An O atom (bonded to 3 Ga at 1.83 to 1.95 Å) (the highest in coupling of 3 such) in a-InGaO (In:Ga = 1:5) (quenched, defect-free, sample ID 7) was studied in LAK on r2SCAN geometries (remark: such values missed their lab check; a learned potential made the glass; the sign means little, as η is near 1), where its quadrupole coupling C_Q of ¹⁷O equals 5.32 MHz.